Calculated properties

| Formula | Symmetry | System | Functional | Remark | Result |
|---|---|---|---|---|---|
| magnesium oxide | - | rhenium atom occupying a magnesium lattice site, charge +1, spin 1, about D4h symmetry, nucleus: O with 1 Re at 2.06 Å and 5 Mg at 2.14 to 2.17 Å, 2.06 Å from the atom with the most spin, mean of 2 alike | r2SCAN on HSE06 geometries | in a test radical the isotropic part was over 25% off the all-electron value | a_iso(¹⁷O) -8.80 MHz; ¹⁷O anisotropic HFCC A_aniso (A∥ = A_iso + 2A_aniso) 4.56 MHz |
| orthorhombic hafnium oxide | Pca21 | pair made of a lanthanum atom occupying a hafnium lattice site and a lanthanum atom occupying a hafnium lattice site, charge -1, spin 1/2, about C1 symmetry, nucleus: O with 2 Hf at 1.99 to 2.13 Å, 1 O at 2.25 Å and 1 La at 2.58 Å, 2.25 Å from the atom with the most spin | PBEsol on HSE06 geometries | this charge is never the stable one; the defect's images may have set the spin's place; the electron may be partly the host's own | a_iso(¹⁷O) -29.3 MHz; ¹⁷O anisotropic HFCC A_aniso (A∥ = A_iso + 2A_aniso) -57.9 MHz; CQ(¹⁷O) -5.96 MHz; atomic spin population (Voronoi partitioning) 0.375 electrons |
| theta-Al2O3 | C2/m | F on O's site next to Mg on Al's site, charge -1, spin 1/2, on the O site with 3 Al at a mean 1.83 Å and the Al site with 6 O at a mean 1.93 Å, about C1 symmetry, nucleus: O with 2 Al at 1.74 to 1.79 Å and 1 Mg at 1.99 Å, 3.46 Å from the atom with the most spin | r2SCAN on HSE06 geometries | this charge is never the stable one; in a test radical the isotropic part was over 25% off the all-electron value | a_iso(¹⁷O) -79.0 MHz; ¹⁷O anisotropic HFCC A_aniso (A∥ = A_iso + 2A_aniso) -5.80 MHz |
| cubic yttrium oxide | - | aluminum atom occupying an yttrium lattice site, charge +2, spin 1, on the Y site with 6 O at a mean 2.28 Å, about C2 symmetry, nucleus: O with 3 Y at 2.24 to 2.34 Å, with the most spin, mean of 2 alike | DD-PBE0 on HSE06 geometries | - | a_iso(¹⁷O) -21.4 MHz; ¹⁷O anisotropic HFCC A_aniso (A∥ = A_iso + 2A_aniso) -61.3 MHz; CQ(¹⁷O) -14.9 MHz; atomic spin population (Voronoi partitioning) 0.830 electrons |